## ZrMo2O8 (space group P-3m1), (0001)-plane biaxial strain: +0.75%
PBE+D3(BJ) results
total (electronic + ionic) dielectric constant: 13

## SrBiSbO6 (space group P312), at a pressure of 5 GPa
DFT (PBEsol) results
total (electronic + ionic) dielectric constant: 10

## CsO (space group Immm), +3% uniaxial strain along [001], other dimensions held
DFT (PBEsol) results
total (electronic + ionic) dielectric constant: 8

## NaH (space group Fm-3m)
DFT (PBE) results
total (electronic + ionic) dielectric constant: 10